Calculated properties

Ba3YTi2O8 (P-1, No. 2) by r2SCAN+U -> number of 5p electrons per barium atom in filled states 5.9, barium 5p band centre (filled states only, valence band top at zero) -13.48 eV, number of 4d electrons per yttrium atom in filled states 1.2, yttrium 4d band centre (filled states only, valence band top at zero) -5.18 eV, number of 3d electrons per titanium atom in filled states 2.1, titanium 3d band centre (filled states only, valence band top at zero) -4.84 eV
Na4Pu3HfTe8 (R-3m, No. 166) by r2SCAN+rVV10 -> number of 6d electrons per plutonium atom in filled states 2.0, number of 5f electrons per plutonium atom in filled states 5.5, Pu 5f-band center vs. E_F (occupied states) -1.00 eV, number of 5d electrons per hafnium atom in filled states 2.6, number of 5s electrons per tellurium atom in filled states 1.7, Te 5s-band center vs. E_F (occupied states) -11.47 eV
Na3Mn2CrTe6 (C2/m, No. 12) by r2SCAN+rVV10 -> number of 3d electrons per manganese atom in filled states 5.4, Mn 3d-band center vs. E_F (occupied states) -3.50 eV, number of 3d electrons per chromium atom in filled states 4.8, Cr 3d-band center vs. E_F (occupied states) -2.27 eV, number of 5s electrons per tellurium atom in filled states 1.8, Te 5s-band center vs. E_F (occupied states) -11.04 eV
LaCu4Ga6 (P-6m2, No. 187) by DFT-r2SCAN -> number of 5d electrons per lanthanum atom in filled states 2.3, La 5d-band center vs. E_F (occupied states) -2.85 eV, number of 4f electrons per lanthanum atom in filled states 0.2, La 4f-band center vs. E_F (occupied states) -1.55 eV, number of 3d electrons per copper atom in filled states 9.7, Cu 3d-band center vs. E_F (occupied states) -3.80 eV
Ba3Sr3Bi2N2 (P63/mmc, No. 194) by r2SCAN+rVV10 -> number of 2p electrons per nitrogen atom in filled states 4.8, nitrogen 2p band centre (filled states only, valence band top at zero) -1.23 eV
NdCr4Al8 (I4/mmm, No. 139) by DFT-r2SCAN -> number of 5d electrons per neodymium atom in filled states 2.4, Nd 5d-band center vs. E_F (occupied states) -2.47 eV, number of 3d electrons per chromium atom in filled states 5.1, Cr 3d-band center vs. E_F (occupied states) -2.44 eV, number of 3p electrons per aluminum atom in filled states 2.2, Al 3p-band center vs. E_F (occupied states) -3.58 eV
Cu6GaO8Br (Fm-3m, No. 225) by DFT-r2SCAN -> number of 3d electrons per copper atom in filled states 9.2, copper 3d band centre (filled states only, valence band top at zero) -2.99 eV, number of 4s electrons per gallium atom in filled states 0.6, gallium 4s band centre (filled states only, valence band top at zero) -6.29 eV, number of 4p electrons per gallium atom in filled states 0.7, gallium 4p band centre (filled states only, valence band top at zero) -4.78 eV
RhS4 (P21/c, No. 14) by r2SCAN+rVV10 -> number of 4d electrons per rhodium atom in filled states 8.0, Rh 4d-band center vs. E_F (occupied states) -3.06 eV, number of 3p electrons per sulfur atom in filled states 4.2, S 3p-band center vs. E_F (occupied states) -3.79 eV